Ag-Al compound Ag7Al in #123; DFT (r2SCAN); closest Ag–Ag contact distance: 2.85 Å; minimum silver–aluminum bond distance d_min: 2.85 Å
Nd-Zn-Tl compound NdZnTl in #194; DFT (r2SCAN); minimum zinc–thallium bond distance d_min: 2.71 Å; minimum neodymium–zinc bond distance d_min: 3.33 Å
TiNbCu2Si4 (titanium niobium copper silicide) in #99; DFT (r2SCAN); minimum copper–silicon bond distance d_min: 2.39 Å; closest Si–Si contact distance: 2.52 Å; minimum titanium–silicon bond distance d_min: 2.61 Å; minimum niobium–silicon bond distance d_min: 2.65 Å
K3Ca2PtO6 (potassium calcium platinum oxide) in #12; DFT (r2SCAN); minimum platinum–oxygen bond distance d_min: 2.03 Å; minimum calcium–oxygen bond distance d_min: 2.34 Å; minimum potassium–oxygen bond distance d_min: 2.63 Å
Ta-Rh-Zn compound TaRh6Zn5 in #65; DFT (r2SCAN); minimum rhodium–zinc bond distance d_min: 2.59 Å; minimum tantalum–rhodium bond distance d_min: 2.61 Å
Pd-Pt-Zn compound Pd2PtZn9 in #2; DFT (r2SCAN); closest Zn–Zn contact distance: 2.54 Å; minimum palladium–zinc bond distance d_min: 2.55 Å; minimum platinum–zinc bond distance d_min: 2.58 Å
C8H12O4 in P-1; r2SCAN+rVV10; minimum hydrogen–oxygen bond distance d_min: 0.97 Å; minimum carbon–hydrogen bond distance d_min: 1.09 Å; minimum carbon–oxygen bond distance d_min: 1.22 Å
La-Pd-Ga compound La4Pd3Ga in #25; DFT (r2SCAN); minimum palladium–gallium bond distance d_min: 2.88 Å; closest Pd–Pd contact distance: 3.00 Å; minimum lanthanum–palladium bond distance d_min: 3.07 Å; minimum lanthanum–gallium bond distance d_min: 3.15 Å
Rb4Np3S10 (rubidium neptunium sulfide) in #139; r2SCAN+rVV10; minimum neptunium–sulfur bond distance d_min: 2.44 Å; minimum rubidium–sulfur bond distance d_min: 3.34 Å
RbCoBr3 (rubidium cobalt bromide) in #194; r2SCAN+U+rVV10; minimum cobalt–bromine bond distance d_min: 2.60 Å; minimum rubidium–bromine bond distance d_min: 3.67 Å
Na2BaMnF6 (sodium barium manganese fluoride) in #146; r2SCAN+U; minimum manganese–fluorine bond distance d_min: 2.13 Å; minimum sodium–fluorine bond distance d_min: 2.19 Å; minimum barium–fluorine bond distance d_min: 2.53 Å
Ti-Zn-Ga compound Ti3Zn2Ga2 in #65; DFT (r2SCAN); closest Zn–Zn contact distance: 2.40 Å; minimum zinc–gallium bond distance d_min: 2.56 Å; closest Ti–Ti contact distance: 2.76 Å